DFT results

Formula & Case & Theory & Remark & Result \\
\hline
NO* + * → N* + O* on Co/Si-terminated CoSi$_2$(110), with * a surface site & - & optB88-vdW//rev-vdW-DF2 & the same calculation in rev-vdW-DF2 missed its lab check & reaction barrier measured from the adsorbed reactant 0.07 eV \\
the reaction Ru(C2H5)Cp(CO)2* → Ru(CH3CH)Cp(CO)2* + H* on Ru(0001) & - & r2SCAN+rVV10//rev-vdW-DF2 & the same calculation in rev-vdW-DF2 missed its lab check & reaction barrier measured from the adsorbed reactant 0.25 eV; transition-state energy relative to the gas-phase reactant -3.06 eV \\
CH$_3$CHCH$_2$* → CH$_2$CHCH$_2$* + H* on Mo(321) & - & rev-vdW-DF2 & this method missed its lab check & reaction barrier measured from the adsorbed reactant 0.36 eV; transition-state energy relative to the gas-phase reactant -1.41 eV \\
CH$_3$NCH* → CH$_2$NCH* + H* on Ir(111) & - & r2SCAN+rVV10//rev-vdW-DF2 & the same calculation in rev-vdW-DF2 missed its lab check & reaction barrier measured from the adsorbed reactant 0.85 eV \\
reaction IrCl(CO)$_2$* → IrCl(CO)* + CO* on Si-terminated IrSi(011) (axes b < a < c) & - & optB88-vdW//rev-vdW-DF2 & the same calculation in rev-vdW-DF2 missed its lab check & reaction barrier measured from the adsorbed reactant 0.59 eV \\
reaction Sc(Me-amd)Cp2* → ScCp2* + Me-amd* on Al/Sc-terminated Al3Sc(111) & Me-amd: N,N'-dimethylacetamidinate & r2SCAN+rVV10//rev-vdW-DF2 & the same calculation in rev-vdW-DF2 missed its lab check; only an estimate, as no saddle converged & reaction barrier measured from the adsorbed reactant 0.33 eV; transition-state energy relative to the gas-phase reactant -0.96 eV \\
CH$_2$* → CH* + H* on Rh(211) & - & optB88-vdW//rev-vdW-DF2 & the same calculation in rev-vdW-DF2 missed its lab check & reaction barrier measured from the adsorbed reactant 0.33 eV \\
the reaction HCO* → CO* + H* on Si-terminated NbSi2(10-12) & - & optB88-vdW//rev-vdW-DF2 & the same calculation in rev-vdW-DF2 missed its lab check; the surface itself rearranges & reaction barrier measured from the adsorbed reactant 1.12 eV \\
cleavage of oxygen from surface-bound MoO$_2$I$_2$, with MoOI$_2$ and O both staying adsorbed, on Mo$_3$Si(110) terminated by silicon & - & rev-vdW-DF2 & this method missed its lab check; it probably has a faster way to split & reaction barrier measured from the adsorbed reactant 0.73 eV; transition-state energy relative to the gas-phase reactant -3.20 eV \\
reaction MoCp2(NH)* → MoCp(NH)* + (Cp)* on Mo/N-terminated β-Mo2N(001) & - & rev-vdW-DF2 & this method missed its lab check; the program warned about an electronic state; the barrier may be far too high, as the path may not begin at the reactant's lowest pose & reaction barrier measured from the adsorbed reactant 0.66 eV \\
the reaction Rh(acac)* → Rh* + acac* on Si-terminated MnP-type RhSi(011) (axes b < a < c) & acac: acetylacetonate & optB88-vdW//rev-vdW-DF2 & the same calculation in rev-vdW-DF2 missed its lab check; the saddle is mainly another motion than the bond's breaking & reaction barrier measured from the adsorbed reactant 1.23 eV \\
CH$_2$CC* dissociation into CH$_2$C* and C* on the Al-terminated Al$_3$Ti(110) surface & - & r2SCAN+rVV10//rev-vdW-DF2 & the same calculation in rev-vdW-DF2 missed its lab check; the saddle has no imaginary mode on a rigid slab & reaction barrier measured from the adsorbed reactant 1.11 eV \\
reaction CHCCH* → CHC* + CH* on Si-terminated PtSi(011) (axes b < a < c) & - & rev-vdW-DF2 & this method missed its lab check & reaction barrier measured from the adsorbed reactant 3.02 eV \\
the reaction CH3Br* → CH3* + Br* on N-terminated ε-TaN(10-11) & - & rev-vdW-DF2 & this method missed its lab check & reaction barrier measured from the adsorbed reactant 0.25 eV; transition-state energy relative to the gas-phase reactant -1.02 eV \\
the reaction cyclo[CH2CH2CHCHCH]* → CpH* + H* on Ru/Si-terminated CsCl-type RuSi(110) & - & optB88-vdW//rev-vdW-DF2 & the same calculation in rev-vdW-DF2 missed its lab check & reaction barrier measured from the adsorbed reactant 0.67 eV \\
cleavage of bromine from surface-bound Al(CH$_3$)Br, with Al(CH$_3$) and Br both staying adsorbed, on Al$_3$Ta(110) terminated by aluminum & - & optB88-vdW//rev-vdW-DF2 & the same calculation in rev-vdW-DF2 missed its lab check; the saddle has no imaginary mode on a rigid slab; the top lies below the separated reactants or products & reaction barrier measured from the adsorbed reactant 0.39 eV \\
SiH$_2$F* dissociation to SiH$_2$* + F* on Ni-terminated δ-Ni$_2$Si(100) (cell axes ordered b < a < c) & - & optB88-vdW//rev-vdW-DF2 & the same calculation in rev-vdW-DF2 missed its lab check & reaction barrier measured from the adsorbed reactant 1.18 eV \\
reaction AlH3(N(CH3)3)* → AlH3* + N(CH3)3* on Al-terminated θ-CuAl2(001) & - & r2SCAN+rVV10//rev-vdW-DF2 & the same calculation in rev-vdW-DF2 missed its lab check & reaction barrier measured from the adsorbed reactant 0.97 eV; transition-state energy relative to the gas-phase reactant -1.03 eV \\
the reaction SiH2Cl2* → SiH2Cl* + Cl* on Co/Si-terminated CoSi(100) precovered with 8.5 Cl per nm² & 1.17 nm² cell & optB88-vdW//rev-vdW-DF2 & the same calculation in rev-vdW-DF2 missed its lab check on clean surfaces' barriers; the surface itself rearranges; it may split as it lands; the layer rearranges into a higher form than its reference, and a lower one may exist & reaction barrier measured from the adsorbed reactant 3.32 eV \\
the reaction AlHCl2* → AlHCl* + Cl* on Co(0001) & - & rev-vdW-DF2 & this method missed its lab check; a bond is so stretched that an adsorbate may be little more than its pieces; the path may not begin at the reactant's pose; the top lies below the separated reactants or products & reaction barrier measured from the adsorbed reactant -0.02 eV \\
transfer of one C atom from CH$_2$C* to the Si/Ti-terminated C54-TiSi$_2$(131) surface (axes a < b < c) to give CH$_2$* and C* & - & rev-vdW-DF2 & this method missed its lab check & reaction barrier measured from the adsorbed reactant 1.65 eV \\
reaction SiHBr2* → SiHBr* + Br* on Si-terminated ZrSi2(021) (axes c < a < b) & - & r2SCAN+rVV10//rev-vdW-DF2 & the same calculation in rev-vdW-DF2 missed its lab check & reaction barrier measured from the adsorbed reactant 0.52 eV \\
the reaction Ti(NH2)F3* → TiF3* + NH2* on N/Ti-terminated TiN(100) & - & RPBE//rev-vdW-DF2 & - & reaction barrier measured from the adsorbed reactant 1.76 eV \\
SiClCH3* → CH3* + SiCl* on Si-terminated tetragonal MoSi2(112) & - & r2SCAN+rVV10//rev-vdW-DF2 & the same calculation in rev-vdW-DF2 missed its lab check & reaction barrier measured from the adsorbed reactant 1.30 eV \\